Calculated properties

Crystal & System & Functional & Remark & Result \\
\hline
the reaction Ir(cod)(Cp)* → Ir(Cp)* + cod* on Ir(211) precovered with 5.5 H per nm² & 1.82 nm² cell, cod: 1,5-cyclooctadiene & harmonic transition-state theory on RPBE//rev-vdW-DF2 & an adsorbate's ring lies on the surface, and has nearly left its metal; the barrier may be far too high, as the path may not begin at the reactant's lowest pose; DFT didn't follow the whole path; may be too fast, as any rise to the separated fragments isn't counted; the reactant is unbound in this method, so this means little & log10 of the forward rate constant in s⁻¹ (200 °C) 13.0; log10 of the forward rate constant in s⁻¹ (300 °C) 13.1; log10 of the forward rate constant in s⁻¹ (400 °C) 13.1 \\
elementary step Rh(CH₂CHCH₂)₃* + O* → Rh(CH₂CHCH₂)₂(CH₂CHCH)* + OH* on Rh(100) & - & harmonic transition-state theory on r2SCAN+rVV10//rev-vdW-DF2 & the same calculation in rev-vdW-DF2 missed its lab check on barriers; a bond is so stretched that an adsorbate may be little more than its pieces; the barrier may be far too high, as the path may not begin at the reactant's lowest pose & log10 of the forward rate constant in s⁻¹ (200 °C, per site at unit coverages) 2.3; log10 of the forward rate constant in s⁻¹ (300 °C, per site at unit coverages) 4.0; log10 of the forward rate constant in s⁻¹ (400 °C, per site at unit coverages) 5.2; log10 of the backward rate constant in s⁻¹ (300 °C, per site at unit coverages) -0.8 \\
reaction MoCp(CO)2(NO)* → MoCp(CO)2* + NO* on Mo(321) precovered with 1.8 (Cp) per nm² & surface cell area 1.67 nm² & harmonic transition-state theory on RPBE//rev-vdW-DF2 & an adsorbed state may be short-lived; the saddle has no imaginary mode on a rigid slab; may be too fast, as any rise to the separated fragments isn't counted & log10 of the forward rate constant in s⁻¹ (200 °C) 1.7; log10 of the forward rate constant in s⁻¹ (300 °C) 3.6; log10 of the forward rate constant in s⁻¹ (400 °C) 5.0 \\
reaction Ru(PhEt)(chd)* → Ru(cyclo[C(CH2CH2)CHCHCHCHCH])(chd)* + H* on Ru(10-15) precovered with 5.9 NH per nm² & 1.69 nm² cell, PhEt: ethylbenzene, chd: 1,3-cyclohexadiene & harmonic transition-state theory on rev-vdW-DF2 & this method missed its lab check on clean surfaces' barriers; a bond is so stretched that an adsorbate may be little more than its pieces; the layer rearranges into a higher form than its reference, and a lower one may exist; an adsorbate's ring lies on the surface, and has nearly left its metal; it may split as it lands; the search may have missed a lower arrangement of the layer; may be too fast, as any rise to the separated fragments isn't counted & log10 of the forward rate constant in s⁻¹ (200 °C) 4.1; log10 of the forward rate constant in s⁻¹ (300 °C) 5.6; log10 of the forward rate constant in s⁻¹ (400 °C) 6.6 \\